DFT results

| crystal | space group | functional | mean distance from the S site to its 3 nearest neighbours [Å] |
|---|---|---|---|
| NbPtS4 | P2/m | PBE+D3(BJ) | 2.444 |
| SnMoS4 | P2/m | r2SCAN+rVV10 | 2.511 |
| HfZr2TaS8 | P2/m | PBE+D3(BJ) | 2.528 |
| WMo3S8 | Pm | PBE+D3(BJ) | 2.428 |
| HfPtS4 | P2/m | r2SCAN+D3(BJ) | 2.477 |
| ZrGe2SiS8 | C2/m | LDA | 2.409 |
| CrPtS4 | P2/m | rev-vdW-DF2 | 2.383 |
| VPtS4 | C2/m | PBE+D3(BJ) | 2.387 |
| TiPtS4 | P2/m | PBE+D3(BJ) | 2.415 |
| MoReS4 | Cm | r2SCAN+D3(BJ) | 2.401 |
| Nb2TiVS8 | C2/m | GGA-PBEsol | 2.396 |
| In3GaS4 | Cm | PBE+D3(BJ) | 2.487 |